DFT results

SiO2/Si(001) (model 2), Si dangling bond (backed by three Si, a centre of the Pb family) near the interface, 1.1 Å from interface 1 on the Si side
functional: TASK
remark: one site in one model; one charge is only metastable; the same calculation in HSE06 failed its lab check
E(+1/0) − E_V, with E_V of Si: -0.32 eV

near-interface Si dangling bond backed by three Si, HfO2 on Si(001), depth 0.6 Å in the Si, upper (001) face against HfO2, interface 1
functional: TASK
remark: one site in one model; one charge is only metastable; a nearby site is lower; a lower state of another sort isn't counted; the same calculation in HSE06 failed its lab check
E(+1/0) − E_V, with E_V of Si: -0.21 eV

an O vacancy near the interface of HfO2/SiO2 on Si(001), 1.1 Å into the amorphous HfO2 from interface 2, the first interface of SiO2 with HfO2, at a site bonded to 3 Hf
functional: r2SCAN meta-GGA
remark: one site in one model; a metastable level in HSE06; the same calculation in HSE06 missed its lab check
E(+1/0) − E_V, with E_V of Si: 0.70 eV

near-interface N dangling bond back-bonded to two Si for Si3N4 on Si(001), at a depth of 0.1 Å in amorphous Si3N4 from interface 2
functional: TASK
remark: one site in one model; one charge is only metastable; the glass itself may hold the carrier; the same calculation in HSE06 missed its lab check
E(0/-1) − E_V, with E_V of Si: -0.08 eV

silicon vacancy close to the Si(001)/Si4O5N2 interface, 5.0 Å into the Si from interface 2, at a site bonded to 4 Si
functional: HISS
remark: one site in one model; one charge is only metastable; the same calculation in HSE06 missed its lab check
E(+2/+1) − E_V, with E_V of Si: -0.05 eV